Simulation summary

* Sr2GeNAs (010) surface (space group P2_1/m, #11), 5.9 Å slab: DFT-LDA electron affinity (EA) 2.54 eV
* MgGaAs (space group C2), (100) surface, 14.8 Å film: r2SCAN+rVV10 electron affinity (EA) 4.28 eV
* rutile VO2 (110) surface, 6.4 Å slab: hybrid DFT (HSE06) (remark: doubtful) electron affinity (EA) 5.22 eV
* Pb2CdSe3 (10-10) surface (space group P-3m1, #164), 14.6 Å slab: DFT (r2SCAN) electron affinity (EA) 3.79 eV
* Mg2Cd3S4Se (100) surface (space group Imm2, #44), 8.2 Å slab: DFT (r2SCAN) electron affinity (EA) 3.83 eV
* SrNbNO2 (100) surface (space group I4cm, #108), 5.5 Å slab: hybrid DFT (HSE06) electron affinity (EA) 1.40 eV
* ScClI2 (space group C2/m), sheet, 1 layer: HSE06+D3 electron affinity (EA) 3.62 eV
* InGaSSe (space group Cm, #8), 2D sheet, 1L: rev-vdW-DF2 electron affinity (EA) 3.90 eV
* Sr2AuN (11-20) surface (space group R3m, #160), 3.8 Å slab: DFT (PBEsol) electron affinity (EA) 2.00 eV
* Cu2HgSiSe2Te2 (110) surface (space group Fmm2, #42), 5.9 Å slab: HISS (remark: doubtful: this k-mesh is coarse for a metal) electron affinity (EA) 5.15 eV
* Hf2PtSe4Te2, neutral Te vacancy (VTe) (next to 3 Hf) in a sheet, simulation box of 27 atoms: WC (remark: doubtful) electron affinity (EA) 4.81 eV
* ScOI, S atom occupying an O lattice site (SO) (site 2 of 2) in a sheet, site fraction 1/8: r2SCAN+D3(BJ)-ATM (remark: doubtful) electron affinity (EA) 3.85 eV